Relaxed structures from a DFT study of Pb on Si's site at the perfect screw dislocation in Si (Fd-3m)

They can include metastable forms and reference structures, such as a clean host or a free molecule. Learned potentials proposed many of the starting structures, and made any amorphous part.

The defect in the dipole's cell (PbSi575), relaxed in r2SCAN:
576
Lattice="20.3435 -18.8596 1.9249 19.8426 18.8596 -1.9245 0 0 15.3992" pbc="T T T"
Si 28.891 9.82 -0.964
Si 13.284 8.963 -0.684
Si 26.656 9.081 -0.742
Si 13.278 6.608 -0.62
Si 24.41 13.01 -0.578
Si 17.761 5.877 -0.458
Si 24.428 5.957 -0.549
Si 19.971 9.042 -0.493
Si 15.503 9.772 -0.549
Si 22.192 9.849 -0.537
Si 15.503 12.13 -0.518
Si 22.186 12.206 -0.486
Si 19.979 6.685 -0.45
Si 17.721 12.935 -0.444
Si 17.787 3.523 -0.317
Si 17.701 15.29 -0.315
Si 19.911 16.108 -0.294
Si 15.73 0.365 -0.024
Si 39.065 0.389 0.004
Si 19.851 18.459 -0.048
Si 13.567 -0.453 0.053
Si 5.594 0.441 0.08
Si 28.808 0.555 0.203
Si 24.65 -3.501 0.407
Si 13.503 -2.811 0.362
Si 5.484 2.785 0.36
Si 34.528 3.476 0.379
Si 32.309 2.658 0.497
Si 11.318 -3.7 0.643
Si 26.868 -2.689 0.568
Si 7.716 3.506 0.611
Si 11.306 -6.018 0.716
Si 7.71 5.88 0.709
Si 29.153 -6.694 0.841
Si 30.019 6.678 0.836
Si 30.023 9.036 0.912
Si 9.054 -6.682 1.039
Si 9.928 9.008 0.98
Si 9.926 6.646 1.057
Si 31.361 -5.908 1.187
Si 27.756 3.693 1.215
Si 27.765 6.011 1.155
Si 12.162 9.758 1.197
Si 25.545 9.85 1.234
Si 31.354 -3.532 1.279
Si 25.543 12.215 1.297
Si 6.761 -2.664 1.376
Si 12.202 2.676 1.354
Si 14.408 5.844 1.351
Si 16.63 6.646 1.442
Si 23.321 6.713 1.403
Si 16.625 9.002 1.392
Si 23.316 9.069 1.371
Si 18.845 9.808 1.432
Si 14.38 12.912 1.395
Si 4.543 -3.486 1.498
Si 33.585 -2.805 1.528
Si 25.547 2.853 1.488
Si 14.422 3.486 1.497
Si 21.102 5.907 1.482
Si 18.837 12.163 1.475
Si 21.054 12.971 1.463
Si 10.282 -0.55 1.605
Si 18.912 2.737 1.641
Si 21.123 3.55 1.614
Si 21.027 15.324 1.602
Si 25.42 0.52 1.686
Si 33.485 -0.459 1.795
Si 23.31 -0.38 1.9
Si 2.197 0.417 1.905
Si 12.401 0.352 1.886
Si 18.984 0.387 1.908
Si 35.706 0.361 1.9
Si 16.778 -0.43 1.96
Si 6.674 -0.34 2.027
Si 19.158 -16.12 2.175
Si 21.368 -15.304 2.2
Si 21.287 -3.534 2.218
Si 16.832 -2.782 2.19
Si 21.347 -12.95 2.332
Si 19.089 -6.696 2.341
Si 14.619 -3.587 2.292
Si 23.503 -2.722 2.27
Si 35.655 2.705 2.256
Si 4.36 3.574 2.286
Si 16.884 -12.215 2.368
Si 23.566 -12.149 2.41
Si 16.877 -9.857 2.421
Si 23.566 -9.792 2.445
Si 19.098 -9.053 2.382
Si 14.632 -5.941 2.42
Si 21.308 -5.891 2.355
Si 14.661 -13.019 2.455
Si 25.793 -6.631 2.526
Si 10.152 -2.774 2.511
Si 31.178 3.521 2.541
Si 12.416 -9.086 2.617
Si 25.786 -8.986 2.585
Si 12.417 -6.738 2.627
Si 28.05 -3.529 2.606
Si 28.042 -5.89 2.703
Si 29.03 0.631 2.653
Si 8.811 2.866 2.659
Si 31.17 5.876 2.686
Si 8.707 0.56 2.933
Si 28.892 9.829 2.893
Si 7.933 -5.866 3.031
Si 28.937 2.903 3.049
Si 32.509 -6.751 3.112
Si 11.059 5.844 3.05
Si 26.662 6.713 3.145
Si 26.662 9.072 3.137
Si 7.944 -3.498 3.152
Si 30.256 -2.782 3.227
Si 11.059 3.479 3.188
Si 13.282 6.633 3.236
Si 13.277 8.995 3.171
Si 24.438 5.934 3.326
Si 15.503 9.78 3.301
Si 22.189 9.843 3.31
Si 15.497 12.137 3.332
Si 24.407 12.999 3.261
Si 34.714 -3.591 3.447
Si 17.755 5.87 3.39
Si 19.974 6.678 3.397
Si 19.968 9.035 3.355
Si 22.185 12.199 3.36
Si 17.715 12.942 3.407
Si 36.925 -2.784 3.549
Si 3.393 -2.718 3.48
Si 15.561 2.698 3.478
Si 17.777 3.513 3.528
Si 24.451 3.578 3.451
Si 17.693 15.298 3.539
Si 22.241 2.772 3.562
Si 19.904 16.11 3.561
Pb 26.828 -0.329 3.743
Si 3.241 -0.377 3.819
Si 36.876 -0.43 3.778
Si 15.601 0.356 3.834
Si 22.293 0.423 3.832
Si 39.082 0.387 3.831
Si 19.832 18.46 3.826
Si 13.377 -0.46 3.934
Si 20.103 -0.399 3.861
Si 5.405 0.436 3.899
Si 32.545 0.354 3.854
Si 22.493 -16.093 4.099
Si 18.029 -15.344 4.133
Si 17.954 -3.565 4.13
Si 20.166 -2.75 4.111
Si 30.434 -0.554 4.098
Si 13.489 -2.804 4.21
Si 5.471 2.794 4.211
Si 34.522 3.49 4.244
Si 18.005 -12.989 4.273
Si 24.687 -12.932 4.338
Si 20.224 -12.184 4.267
Si 20.215 -9.828 4.31
Si 15.758 -6.72 4.332
Si 22.424 -6.677 4.306
Si 17.976 -5.919 4.26
Si 24.624 -3.528 4.27
Si 13.553 -12.224 4.427
Si 15.763 -9.074 4.362
Si 22.436 -9.031 4.356
Si 24.643 -5.881 4.409
Si 32.301 2.681 4.374
Si 26.91 -12.153 4.512
Si 13.546 -9.875 4.496
Si 26.912 -9.798 4.527
Si 11.257 -3.526 4.458
Si 26.879 -2.88 4.46
Si 7.656 3.682 4.498
Si 11.265 -5.9 4.552
Si 7.669 6.001 4.575
Si 29.152 -6.696 4.707
Si 30.019 6.654 4.679
Si 29.143 -9.053 4.775
Si 9.932 9.017 4.833
Si 30.018 9.017 4.758
Si 9.049 -6.667 4.898
Si 9.923 6.66 4.902
Si 31.403 -6.026 5.025
Si 27.804 5.874 5.02
Si 31.42 -3.706 5.094
Si 27.812 3.492 5.112
Si 12.16 9.772 5.074
Si 25.53 9.872 5.081
Si 25.53 12.226 5.15
Si 6.771 -2.696 5.197
Si 12.212 2.646 5.232
Si 14.408 5.831 5.198
Si 16.625 9 5.24
Si 23.309 9.072 5.22
Si 4.549 -3.503 5.335
Si 21.094 5.909 5.331
Si 16.63 6.641 5.292
Si 23.311 6.716 5.253
Si 18.847 9.807 5.28
Si 18.841 12.164 5.32
Si 14.384 12.912 5.255
Si 21.061 12.975 5.309
Si 33.603 -2.812 5.379
Si 25.562 2.817 5.403
Si 14.43 3.468 5.35
Si 21.038 15.331 5.447
Si 8.688 0.53 5.453
Si 18.903 2.738 5.487
Si 21.114 3.554 5.464
Si 33.685 -0.454 5.695
Si 6.569 -0.373 5.732
Si 18.964 0.386 5.733
Si 16.775 -0.434 5.761
Si 23.41 -0.375 5.795
Si 2.196 0.415 5.803
Si 35.844 0.364 5.769
Si 12.297 0.321 5.88
Si 25.579 0.505 5.852
Si 19.164 -16.123 6.02
Si 21.375 -15.314 6.046
Si 16.824 -2.784 6.03
Si 14.614 -3.594 6.136
Si 21.286 -3.53 6.073
Si 23.503 -2.72 6.133
Si 35.678 2.704 6.1
Si 4.356 3.572 6.142
Si 21.352 -12.959 6.18
Si 16.884 -12.209 6.222
Si 19.099 -9.049 6.235
Si 19.091 -6.693 6.196
Si 21.31 -5.888 6.208
Si 14.663 -13.012 6.318
Si 23.571 -12.159 6.262
Si 16.878 -9.852 6.274
Si 23.563 -9.805 6.295
Si 14.63 -5.948 6.26
Si 12.407 -9.087 6.44
Si 25.791 -9.029 6.432
Si 12.407 -6.731 6.429
Si 25.783 -6.67 6.374
Si 8.82 2.751 6.365
Si 31.125 3.48 6.421
Si 28.029 -3.577 6.479
Si 10.162 -2.884 6.504
Si 31.135 5.85 6.544
Si 28.021 -5.925 6.586
Si 30.353 -0.58 6.636
Si 28.889 9.817 6.737
Si 10.263 -0.579 6.782
Si 7.916 -5.862 6.89
Si 30.267 -2.89 6.935
Si 11.042 5.841 6.893
Si 26.651 6.724 6.947
Si 32.506 -6.733 7.011
Si 7.914 -3.498 7.031
Si 11.027 3.474 7.009
Si 13.284 8.963 7.016
Si 26.656 9.073 6.958
Si 28.915 2.752 7.063
Si 13.278 6.607 7.079
Si 24.41 13.01 7.12
Si 17.761 5.877 7.242
Si 24.427 5.953 7.176
Si 19.978 6.685 7.25
Si 19.971 9.042 7.207
Si 15.503 9.772 7.151
Si 22.192 9.849 7.162
Si 15.504 12.13 7.182
Si 22.186 12.207 7.213
Si 34.713 -3.594 7.304
Si 3.413 -2.72 7.321
Si 15.577 2.706 7.337
Si 24.434 3.606 7.311
Si 17.722 12.934 7.255
Si 36.922 -2.782 7.411
Si 22.23 2.77 7.406
Si 17.787 3.523 7.383
Si 17.702 15.289 7.385
Si 19.911 16.108 7.406
Si 32.391 0.319 7.55
Si 3.37 -0.376 7.677
Si 20.052 -0.403 7.702
Si 36.884 -0.433 7.681
Si 15.731 0.364 7.675
Si 22.248 0.415 7.661
Si 39.069 0.389 7.707
Si 19.854 18.459 7.653
Si 13.567 -0.454 7.751
Si 26.659 -0.375 7.772
Si 5.595 0.44 7.78
Si 22.487 -16.091 7.96
Si 18.043 -15.335 7.979
Si 17.939 -3.565 7.978
Si 20.149 -2.754 7.959
Si 28.785 0.532 7.978
Si 18.014 -12.982 8.121
Si 20.232 -12.177 8.113
Si 17.962 -5.921 8.11
Si 24.64 -3.512 8.114
Si 13.502 -2.812 8.06
Si 5.484 2.784 8.059
Si 34.525 3.472 8.08
Si 24.688 -12.933 8.199
Si 20.223 -9.822 8.158
Si 15.75 -9.081 8.213
Si 22.444 -9.021 8.204
Si 15.743 -6.724 8.184
Si 22.435 -6.665 8.156
Si 32.306 2.647 8.198
Si 13.524 -12.229 8.28
Si 13.522 -9.865 8.344
Si 24.659 -5.87 8.255
Si 11.317 -3.702 8.343
Si 26.862 -2.71 8.267
Si 7.716 3.504 8.312
Si 26.904 -12.137 8.413
Si 26.909 -9.788 8.408
Si 11.305 -6.02 8.415
Si 7.711 5.877 8.41
Si 30.013 6.671 8.535
Si 29.15 -9.061 8.639
Si 29.154 -6.705 8.569
Si 30.02 9.03 8.613
Si 9.053 -6.684 8.739
Si 9.93 9 8.688
Si 9.928 6.639 8.762
Si 31.363 -5.91 8.89
Si 27.747 3.684 8.928
Si 27.76 6.004 8.859
Si 12.163 9.756 8.898
Si 25.544 9.852 8.931
Si 31.36 -3.534 8.98
Si 25.543 12.216 8.995
Si 6.761 -2.665 9.075
Si 12.2 2.674 9.053
Si 14.407 5.843 9.05
Si 16.629 6.646 9.141
Si 23.314 6.726 9.109
Si 16.624 9.002 9.092
Si 23.312 9.079 9.074
Si 18.844 9.808 9.131
Si 14.381 12.911 9.096
Si 4.543 -3.486 9.197
Si 33.588 -2.805 9.23
Si 25.56 2.8 9.226
Si 14.42 3.485 9.196
Si 21.099 5.908 9.183
Si 18.837 12.163 9.174
Si 21.054 12.973 9.161
Si 10.281 -0.55 9.302
Si 18.908 2.737 9.343
Si 21.119 3.551 9.318
Si 21.027 15.326 9.301
Si 33.479 -0.458 9.496
Si 23.328 -0.383 9.629
Si 2.2 0.418 9.605
Si 12.399 0.351 9.584
Si 18.968 0.387 9.619
Si 25.492 0.441 9.582
Si 35.703 0.361 9.601
Si 16.766 -0.432 9.664
Si 6.674 -0.341 9.727
Si 19.159 -16.119 9.876
Si 21.369 -15.303 9.9
Si 21.275 -3.54 9.918
Si 16.827 -2.785 9.891
Si 21.348 -12.949 10.033
Si 19.087 -6.699 10.042
Si 14.616 -3.59 9.992
Si 23.486 -2.725 9.971
Si 35.657 2.705 9.955
Si 4.36 3.575 9.986
Si 16.881 -12.218 10.069
Si 23.566 -12.148 10.111
Si 16.874 -9.86 10.121
Si 23.566 -9.791 10.146
Si 19.096 -9.056 10.082
Si 14.629 -5.944 10.12
Si 21.305 -5.894 10.056
Si 14.657 -13.024 10.156
Si 25.791 -6.632 10.226
Si 10.151 -2.773 10.21
Si 31.155 3.483 10.241
Si 12.412 -9.09 10.317
Si 25.786 -8.987 10.287
Si 12.414 -6.742 10.327
Si 28.04 -3.502 10.306
Si 28.029 -5.871 10.417
Si 8.811 2.864 10.359
Si 31.151 5.849 10.384
Si 28.807 0.559 10.502
Si 8.707 0.559 10.633
Si 28.891 9.831 10.592
Si 7.932 -5.865 10.731
Si 32.511 -6.753 10.814
Si 28.907 2.867 10.765
Si 11.062 5.838 10.751
Si 26.658 6.723 10.843
Si 26.66 9.079 10.835
Si 7.944 -3.497 10.852
Si 30.254 -2.779 10.923
Si 11.06 3.474 10.888
Si 13.283 6.631 10.936
Si 13.279 8.994 10.872
Si 24.434 5.941 11.023
Si 15.504 9.78 11.001
Si 22.185 9.853 11.009
Si 15.498 12.136 11.032
Si 24.407 13.002 10.96
Si 34.714 -3.592 11.148
Si 24.45 3.585 11.149
Si 17.751 5.871 11.09
Si 19.97 6.681 11.096
Si 19.967 9.037 11.054
Si 22.183 12.206 11.06
Si 17.716 12.942 11.107
Si 36.925 -2.784 11.25
Si 3.393 -2.717 11.179
Si 15.557 2.697 11.178
Si 17.771 3.515 11.227
Si 17.693 15.298 11.239
Si 22.241 2.77 11.262
Si 19.904 16.11 11.261
Si 26.777 -0.339 11.425
Si 3.242 -0.377 11.519
Si 36.876 -0.43 11.477
Si 15.589 0.355 11.534
Si 22.285 0.419 11.54
Si 32.509 0.359 11.542
Si 39.082 0.388 11.53
Si 19.832 18.46 11.525
Si 13.368 -0.461 11.634
Si 20.094 -0.401 11.565
Si 5.406 0.436 11.599
Si 22.494 -16.092 11.799
Si 18.031 -15.342 11.833
Si 17.949 -3.568 11.831
Si 20.16 -2.753 11.813
Si 30.394 -0.554 11.813
Si 13.486 -2.804 11.91
Si 5.471 2.794 11.911
Si 34.523 3.491 11.941
Si 18.007 -12.985 11.972
Si 24.688 -12.931 12.038
Si 20.228 -12.177 11.966
Si 20.221 -9.82 12.009
Si 15.754 -6.725 12.032
Si 22.439 -6.657 12.006
Si 17.972 -5.923 11.96
Si 24.638 -3.487 11.956
Si 13.539 -12.24 12.127
Si 15.757 -9.082 12.062
Si 22.444 -9.016 12.055
Si 24.662 -5.85 12.106
Si 26.859 -2.666 12.083
Si 32.302 2.684 12.073
Si 26.911 -12.153 12.212
Si 13.538 -9.887 12.195
Si 26.912 -9.799 12.228
Si 11.255 -3.526 12.157
Si 7.656 3.682 12.198
Si 11.263 -5.9 12.251
Si 7.67 6.001 12.275
Si 29.149 -6.689 12.406
Si 30.02 6.658 12.376
Si 29.142 -9.049 12.476
Si 9.934 9.013 12.527
Si 30.019 9.02 12.456
Si 9.048 -6.666 12.597
Si 9.924 6.657 12.6
Si 31.402 -6.025 12.723
Si 27.802 5.897 12.717
Si 31.413 -3.706 12.795
Si 27.806 3.526 12.801
Si 12.16 9.773 12.773
Si 25.529 9.877 12.78
Si 25.529 12.23 12.849
Si 6.771 -2.695 12.897
Si 12.211 2.645 12.933
Si 14.407 5.831 12.899
Si 23.304 6.729 12.943
Si 16.625 9 12.941
Si 23.307 9.081 12.916
Si 4.55 -3.502 13.034
Si 21.092 5.911 13.029
Si 16.629 6.642 12.993
Si 18.847 9.807 12.98
Si 18.841 12.165 13.021
Si 14.383 12.912 12.953
Si 21.06 12.976 13.011
Si 33.597 -2.811 13.077
Si 25.578 2.797 13.072
Si 14.429 3.469 13.051
Si 21.038 15.332 13.148
Si 8.688 0.53 13.154
Si 18.899 2.739 13.184
Si 21.11 3.555 13.16
Si 6.569 -0.372 13.432
Si 33.669 -0.45 13.381
Si 18.949 0.386 13.427
Si 25.698 0.45 13.352
Si 16.764 -0.435 13.458
Si 23.467 -0.368 13.466
Si 2.196 0.416 13.503
Si 35.833 0.364 13.461
Si 12.296 0.321 13.582
Si 19.165 -16.122 13.72
Si 21.377 -15.312 13.745
Si 16.822 -2.784 13.731
Si 14.612 -3.594 13.836
Si 21.291 -3.526 13.771
Si 23.507 -2.71 13.825
Si 35.678 2.705 13.797
Si 4.356 3.573 13.841
Si 21.354 -12.956 13.88
Si 16.884 -12.208 13.921
Si 19.101 -9.047 13.934
Si 19.094 -6.691 13.895
Si 21.315 -5.883 13.908
Si 14.663 -13.012 14.016
Si 23.573 -12.154 13.96
Si 16.879 -9.851 13.973
Si 23.567 -9.798 13.994
Si 14.63 -5.948 13.96
Si 12.407 -9.086 14.138
Si 25.794 -9.018 14.13
Si 12.406 -6.73 14.128
Si 25.789 -6.655 14.069
Si 28.007 -3.502 14.131
Si 8.819 2.752 14.065
Si 31.134 3.494 14.115
Si 10.162 -2.882 14.204
Si 31.14 5.861 14.242
Si 28.014 -5.872 14.26
Si 30.379 -0.584 14.314
Si 10.262 -0.578 14.485
Si 7.916 -5.86 14.589
Si 30.258 -2.885 14.633
Si 11.042 5.841 14.592
Si 26.652 6.735 14.645
Si 32.505 -6.732 14.709
Si 7.914 -3.496 14.731
Si 28.921 2.781 14.734
Si 11.027 3.474 14.71
Si 34.71 -3.593 15.001
Si 3.413 -2.719 15.021
Si 15.578 2.706 15.037
Si 24.432 3.613 14.969
Si 36.919 -2.782 15.11
Si 22.231 2.771 15.098
Si 32.398 0.328 15.251
Si 22.259 0.414 15.325
Si 3.37 -0.376 15.377
Si 20.058 -0.402 15.377
Si 26.68 -0.365 15.38
Si 36.878 -0.432 15.374
Si 22.488 -16.091 15.659
Si 18.043 -15.335 15.678
Si 17.943 -3.563 15.677
Si 20.155 -2.75 15.657
Si 18.015 -12.981 15.819
Si 20.233 -12.176 15.812
Si 17.965 -5.918 15.808
Si 24.689 -12.931 15.897
Si 20.225 -9.82 15.857
Si 15.753 -9.078 15.912
Si 22.446 -9.017 15.903
Si 15.746 -6.721 15.883
Si 22.441 -6.66 15.855
Si 13.528 -12.223 15.979
Si 13.525 -9.86 16.042
Si 24.665 -5.861 15.953
Si 26.904 -12.133 16.11
Si 26.909 -9.783 16.104
Si 29.149 -9.052 16.322
